- product complex (PC) for the ligand exchange HfCl$_4$(g) + GeH$_4$(g) → HfHCl$_3$(g) + GeH$_3$Cl(g), 2S+1 = 1: ωB97X-D3(BJ) Hf-Cl distance (bond that the reaction breaks) 2.74 Å, Hf-Cl Mayer bond order (bond that the reaction breaks) 0.33, Ge-H distance (bond that the reaction breaks) 2.83 Å, Ge-H Mayer bond order (bond that the reaction breaks) 0.03, Hf-H distance (bond that the reaction forms) 1.84 Å, Hf-H Mayer bond order (bond that the reaction forms) 0.93